Simulation summary

We ran SCAN on CeRh$_2$P$_2$ in P4/nmm, No. 129 and found that its average DOS within approximately ±0.2 eV of the Fermi level is 0.755 states/eV per atom.
We ran PBE+D4 on HgCuBr$_2$ in P-4m2, No. 115 and found that its average DOS within approximately ±0.2 eV of the Fermi level is 0.608 states/eV per atom and its Fermi velocity averaged over the Fermi surface is 2.455 10⁵ m/s.